formula; space group; system; method; remark; result
co-substituted orthorhombic HfO₂ (space group Pbcn, No. 60) with cation-site occupancies of 6.25% La and 6.25% Al and 3.12% of the O sublattice unoccupied to balance the charge; -; σ = 0, single SQS configuration, Hf₂₈La₂Al₂O₆₂; r²SCAN+rVV10; -; "mean Bader charge of La 2.16 e; mean Bader charge of Hf 2.73 e; mean Bader charge of Al 2.59 e; mean Bader charge of O -1.38 e"
gas-phase reaction Hf(N(CH3)2)3Cp + cyclo[OSiH2OSiH2] → Hf(OSiH2OSiH2N(CH3)2)(N(CH3)2)2Cp; -; "second reactant: a molecular model of a siloxane ring of two Si; surface modeled: silica"; transition-state theory with Eckart tunneling on PW6B95-D3(BJ)//ωB97X-D3(BJ); "not checked against measurements; in ωB97M-V at 300 °C it's limited by collisions, so only an upper bound; overstated, as the saddle lies below the reactants"; "log10 of the rate constant in cm³ molecule⁻¹ s⁻¹ (100 °C, high-pressure limit) -9.6; log10 of the rate constant in cm³ molecule⁻¹ s⁻¹ (200 °C, high-pressure limit) -9.5; log10 of the rate constant in cm³ molecule⁻¹ s⁻¹ (300 °C, high-pressure limit) -9.5; log10 of the rate constant in cm³ molecule⁻¹ s⁻¹ (400 °C, high-pressure limit) -9.5"
[Ti(OH)₄(H₂O)₂](aq) + C₇H₆O₂(aq) = [Ti(C₇H₅O₂)(OH)₃(H₂O)₂](aq) + H₂O; -; ligand, in any protonation state: benzoate; PBE0-D3(BJ)/SMD//B3LYP-D4 with no outer waters; not checked against measurements, and ωB97M-V/SMD's mean absolute error on binding constants is 8.1 log units; log10 of the equilibrium constant at 25 °C 5.8
gaseous MoF(OH); -; name: fluoro(hydroxo)molybdenum; PBE0-D3(BJ)//ωB97X-D3(BJ); not checked against measurements; "vertical ionization energy 8.36 eV; adiabatic ionization energy 7.90 eV; vertical electron affinity 0.64 eV"
isolated neutral Ne–Rh atom pair; -; state: lowest found, energy reference: free atoms; scalar-relativistic ωB97M-V; not checked against measurements; "interaction energy (1.1 Å apart) 45.13 eV; interaction energy (1.2 Å apart) 28.72 eV; interaction energy (1.3 Å apart) 18.10 eV; interaction energy (1.4 Å apart) 11.29 eV; interaction energy (1.5 Å apart) 7.044 eV; interaction energy (1.6 Å apart) 4.414 eV"
the gas-phase dissociative electron attachment e⁻ + RuBr → Ru⁻ + Br; -; -; B2GP-PLYP-D3(BJ)//ωB97X-D3(BJ); "not checked against measurements; an atom's spin-orbit lowering may be too small"; thermochemical threshold energy at 0 K 2.38 eV
hydroxylated anatase TiO₂(001) with 4.7×10¹⁴ cm⁻² terminal OH groups; -; reaction O-H* + AlMe3 → O-AlMe2* + CH4 (first ligand exchange), 1.28 nm² simulation cell; transition-state theory on RPBE//r²SCAN+rVV10; r2SCAN+rVV10 missed its lab check on barriers; "log10 of the rate constant of crossing the barrier in s⁻¹ (from the adsorbed state, 100 °C) 9.1; log10 of the rate constant of crossing the barrier in s⁻¹ (from the adsorbed state, 200 °C) 9.8; log10 of the rate constant of crossing the barrier in s⁻¹ (from the adsorbed state, 300 °C) 10.3; log10 of the rate constant of crossing the barrier in s⁻¹ (from the adsorbed state, 400 °C) 10.7"
isolated slab with 6 metal-atom layers built from bulk ferroelectric Pca21 ZrO₂ in the (001) orientation; -; polar axis [001], coverage of 1 H₂O per 27 Å² on each face, with 1 H⁺ per 27 Å² shifted from the positive face to the negative face; one-shot HSE06 on r²SCAN+rVV10 orbitals and geometries; "not checked against measurements; sensitive to the arrangement of H; the k-mesh can miss a band edge"; "electron affinity (from the bulk band edge, polarization's positive face) 1.93 eV; electron affinity (from the bulk band edge, polarization's negative face) 0.96 eV"
gas-phase dissociative ionization e⁻ + Al(O)Me → AlMe⁺ + O + 2 e⁻; -; -; B2GP-PLYP-D3(BJ)//ωB97X-D3(BJ); not checked against measurements; thermochemical threshold energy at 0 K 12.95 eV
otherwise H-passivated Si(001)-2×1 surface with rebonded SB steps; -; "reaction PH3(g) → PH2* + H* (dissociative adsorption; PH2 goes to the Si atom and H to the Ge atom) at two neighbouring rebonded atoms at a step's foot (bare Si and bare Ge), 4.73 nm² simulation cell"; HSE06-D3(BJ)//r²SCAN+rVV10; not checked against measurements; "adsorption energy before reaction (negative if bound) -1.32 eV; reaction energy (from the separated reactants to the product) -2.38 eV"
amorphous Si3N4 with 4.3 NH2 and 4.3 NH per nm²; -; "bis(ethylcyclopentadienyl)ruthenium adsorbed on a full inhibitor layer of benzotriazole (bound by benzotriazole + NH2* → C6H4N3* + NH3; 3.4 per nm²), 1.16 nm² cell, gas at 10 Pa"; transition-state theory on r²SCAN+rVV10; "not checked against measurements; one patch of a glass that a learned potential made; the slab has a lower form; with estimated vibrations"; log10 of the equilibrium fractional coverage by the intact molecule, ignoring reactions (250 °C) -8.4
cyclo-C(CH₂)CHCHCHCH adsorption structure on Ir(111); -; -; detailed balance with unit sticking on RPBE//rev-vdW-DF2; the same calculation in rev-vdW-DF2 missed its lab check on binding energies; "log10 of the desorption rate constant in s⁻¹ (200 °C) -1.1; log10 of the desorption rate constant in s⁻¹ (300 °C) 2.4; log10 of the desorption rate constant in s⁻¹ (400 °C) 4.9"
TS for H penetration into the Al/Ni-terminated NiAl(110) surface; -; 1.4 × 10¹⁴ H atoms/cm², between the preferred subsurface site in the top 2.15 Å and the preferred site 2.15–4.3 Å deep; rev-vdW-DF2; -; "largest displacement of a host atom 0.21 Å; strain energy of the host lattice 0.35 eV"
the gas-phase dissociative ionization e⁻ + AlCpCl2 → AlCl2⁺ + Cp + 2 e⁻; -; -; PBE0-D3(BJ)//ωB97X-D3(BJ); not checked against measurements; thermochemical threshold energy at 0 K 11.30 eV
HfZrO₄ (HZO); P2₁; Y incorporated on the Zr sublattice, chemically ordered alloy; r²SCAN with HSE06 band edges + a polaron self-interaction correction; "a charge may not be stable; such peaks were too low in GaN; this method missed its lab check on levels"; emission peak if radiative (electron capture at charge 0) 3.91 eV
otherwise H-covered InN(0001); -; "reaction Al(CH3)3(g) + NH2* → NH(Al(CH3)2)* + CH4(g) (exchange with a surface group; the two bonds swap partners) at a surface In atom, H on three top atoms in four, a neighbouring In bears H, 1.30 nm² cell"; r²SCAN+rVV10; "other bonds change too; the surface rearranged as it relaxed"; "zero-point correction to the activation barrier (from the start of the path) -0.16 eV; zero-point correction to the transition-state energy (relative to the separated reactants) -0.06 eV; zero-point correction to the reaction energy (from the separated reactants to the separated products) -0.01 eV"
H⁻ + Si(SiH₃)₂ dissociation channel of isolated SiH(SiH₃)₂⁻; -; -; ωB97M-V//ωB97X-D3(BJ); not checked against measurements; dissociation energy at 0 K 4.43 eV
oxygen atom at a regular site near the amorphous Al₂O₃/amorphous In₃GaZn₂O₈ interface; -; 0.4 Å into the amorphous Al2O3 from interface 1, total charge +1, reaction: O-H → H on another O, sought towards the channel's middle; DFT (r2SCAN); "one path at one site in one model; not checked against measurements"; "forward barrier 0.04 eV; reverse barrier 0.96 eV; reaction energy (final less initial state) -0.92 eV"
the reaction MoO2Cl2* + Zn* → MoO2Cl* + ZnCl* on Mo(110); -; -; harmonic transition-state theory on optB88-vdW//rev-vdW-DF2; "the same calculation in rev-vdW-DF2 missed its lab check on barriers; only an estimate, as no saddle converged"; "log10 of the forward rate constant in s⁻¹ (200 °C, per site at unit coverages) 6.1; log10 of the forward rate constant in s⁻¹ (300 °C, per site at unit coverages) 7.3; log10 of the forward rate constant in s⁻¹ (400 °C, per site at unit coverages) 8.1; log10 of the backward rate constant in s⁻¹ (300 °C, per site at unit coverages) 8.4"
non-crystalline Ga-Zn oxide of metal composition Ga:Zn = 1:1; -; "O atom (neighbours Ga at 1.82 Å (which has 4 O), Ga at 1.89 Å (3 O), Ga at 1.93 Å (5 O); 2.98 Å from the defect) at an O vacancy holding one H (charge 0; as H on metal; the missing O was bonded to 2 Ga and 2 Zn; nearest metals Ga at 1.6 Å, Ga at 1.7 Å, Zn at 2.1 Å, Zn at 2.4 Å and Zn at 2.9 Å)"; LAK on r²SCAN geometries; "a learned potential made the glass; this form is never the stable one in HSE06"; "net s spin on the atom (in its PAW sphere) 0.004 electrons; net p spin on the atom (in its PAW sphere) 0.041 electrons"
amorphous SiOCN with 11% H (modelled as Si40O40N18C10H14); -; one Kr atom, at one cell's lowest site, centred 2.8 Å from the nearest atom of the undisturbed glass, closest contact Kr to H 2.80 Å; rev-vdW-DF2 on r²SCAN+rVV10 geometries; "not checked against measurements; the glass is a bond-switching model"; solution energy (from the free gas, negative if bound) -0.32 eV
the aqueous cleavage of the Si-O bond of Si(OSiH3)(OH)2-OSiH3 (a cluster model of SiO2) by HF; -; 2 further explicit waters, etchant at 1 mol/L, associative path; PBE0-D3(BJ)/SMD//B3LYP-D4; "this method missed its lab check; the change with temperature is unreliable"; log10 of the Eyring rate per bond in s⁻¹ (80 °C, 1 mol/L of etchant) 1.2
AlN (wurtzite), Y content 16.7% of cation sites; -; unstressed, one Al₄₀Y₈N₄₈ SQS, uniform polarity inversion across the flat-layer hexagonal state; DFT (PBEsol); -; spontaneous polarization (half the charge switched along c) 118.9 μC/cm²
MoSi₂ (molybdenum disilicide); I4/mmm; Ga incorporated on the Si sublattice; DFT (PBEsol); not checked against measurements; "formation energy relative to that of Ga's most stable site (extreme Mo-rich limit, where a native defect costs no energy) 0.00 eV; formation energy relative to that of Ga's most stable site (extreme Si-rich limit, where a native defect costs no energy) 0.99 eV; formation energy relative to that of Ga's most stable site (chemical potentials midway between their two extremes) 0.00 eV"